DFT results

Formula & Symmetry & Case & Theory & Remark & Result & expt. \\
\hline
Ba2AuSe & Pmmn & (001) surface, 9.4 Å film & DFT-r2SCAN & - & workfunction 2.24 eV & - \\
CsKMg2Sb2 & #99 & - & DFT-HSE06 & - & mean atomic volume 35.1 A^3/atom & - \\
PbVO3 & #99 & - & DFT-r2SCAN & - & average DOS within approximately ±0.4 eV of the Fermi level 0.098 states/eV per atom; spin polarization ratio near the Fermi energy 99.70 %; max. atomic spin moment m_s 1.007 μB & - \\
BPSe4 & #16 & As_Se (site 1 of 2), 1 out of 32 & HSE06+D3 & doubtful: two programs disagree under rVV10 & total spin magnetic moment of the cell 1 μB & - \\
MgCeCu2 & #194 & - & DFT-PBEsol & - & enthalpy of formation -0.06 eV per atom & - \\
cubic ZrPt3 & - & (111) slab, 6.9-Å-thick slab & vdW-DF-cx & - & workfunction 4.86 eV & - \\
CoNiCuAl2 & P3m1 & - & PET-OMat-S (machine-learned potential) & without LO-TO splitting & highest-frequency Γ mode without LO–TO splitting 392 cm⁻¹ & - \\
PdNiGe & P31m & Sn substituting for Ge (next to 6 Ni and 3 Pd), 1 in 9 & DFT-PBEsol & - & ΔE_sub 0.99 eV & - \\
SC16 GaAs & Pa-3 & (001) surface, 10.4 Å film & DFT (LDA) & - & IP 5.00 eV & GaAs (F-43m): ionisation energy 5.58 eV ((001) face, c(4x4) reconstruction, work function plus Fermi level position 0.73 eV) \\
Si11C & #25 & As_Si (site 5 of 7), 1 out of 44 & mBEEF & doubtful: it includes the strain energy of another functional's geometry & ΔE_sub 0.01 eV & - \\
In2Ga4Te5Se & #8 & isolated sheet, 2L & r2SCAN+D3(BJ) & - & mean nearest-neighbor separation 2.600 Å; thickness d from the bottommost to the topmost atom 12.97 Å; average interlayer distance d 7.598 Å & - \\
In4Bi3SbO8 & #166 & - & DFT-HSE06 & - & theoretical VBM–CBM gap 0.00 eV & - \\
HfSSe & C2/m & sheet, 3 layers & r2SCAN+D3(BJ) & - & electron affinity (EA) 5.12 eV & - \\
Nb5As4 & #87 & W_Nb (12-fold site), 1 out of 15 & DFT-r2SCAN & - & average DOS within approximately ±0.4 eV of the Fermi level 0.393 states/eV per atom & - \\
TaNiGe & #62 & (001) slab, 14.2-Å-thick slab & TM & doubtful: it includes the strain energy of another functional's geometry & γ_surf 2.99 J/m² & - \\
In7P5Sb2 & #1 & neutral P_Sb (site 1 of 2), periodic cell with 28 atoms & B3LYP & - & theoretical maximum bandgap in the neighbourhood of the Fermi energy 0.841 eV; theoretical electronic gap between occupied and empty levels 0.841 eV & - \\
Ca12SnSi3O4 & #229 & - & MACE-MPA-0 (machine-learned potential) & doubtful: the cell and its end members may not have kept one structure & energy relative to the composition-weighted average of Ca3SnO and Ca3SiO in their Pm-3m forms 0.914 meV atom⁻¹ & - \\
MgRuIrSn & #216 & Sb_Sn, Sb doping level: 12.5% & DFT-r2SCAN & - & average DOS within approximately ±0.4 eV of the Fermi level 0.325 states/eV per atom & - \\
AuCu2GaTe4 & #121 & neutral Au_i, relative to the pure elements, supercell of 32 atoms & DFT-PBEsol & - & E_f 0.30 eV & - \\
Mo6PtGa & #200 & neutral Ga_Mo, relative to the pure elements, supercell of 32 atoms & DFT-HSE06 & doubtful: it includes the strain energy of another functional's geometry & E_f 0.75 eV & - \\
V2ZrCrN4 & Pmmm & - & DFT-r2SCAN & - & polycrystalline longitudinal sound velocity 8.472 km s⁻¹; speed of sound (shear waves, polycrystal) 5.107 km s⁻¹; Debye characteristic temperature from elastic data 781.2 K & - \\
TaMoReS6 & - & isolated sheet & DFT-PBEsol & - & theoretical maximum bandgap in the neighbourhood of the Fermi energy 1.213 eV; theoretical electronic gap between occupied and empty levels 1.213 eV & - \\
CoAl & #156 & (11-20) slab, 8.0-Å-thick slab & DFT-PBEsol & - & γ_surf 1.81 J/m² & - \\
SrCaNi4Sn2 & #187 & In_Sn, 1 out of 8 & HISS & - & average DOS within approximately ±0.4 eV of the Fermi level 0.451 states/eV per atom & - \\